DFT results

Crystal & Space group & Functional & Ti 3d orbital occupancy per atom & Centroid of the occupied Ti 3d PDOS (E$_F$ = 0) [eV] & Pd 4d orbital occupancy per atom & Centroid of the occupied Pd 4d PDOS (E$_F$ = 0) [eV] & Pt 5d orbital occupancy per atom & Centroid of the occupied Pt 5d PDOS (E$_F$ = 0) [eV] \\
\hline
TiPd2Pt9 & P4/mmm & r²SCAN & 2.7 & -3.17 & 9.3 & -2.74 & 8.9 & -3.50 \\